* monoclinic HfO2 (P21/c), Lu on Hf's site next to interstitial Li: r²SCAN (remark: some electrons of Lu_Hf–Li_i(-1) may be the host's own) binding energy (positive if they attract) (Lu_Hf(-1) + Li_i(0) → Lu_Hf–Li_i(-1)) 0.15 eV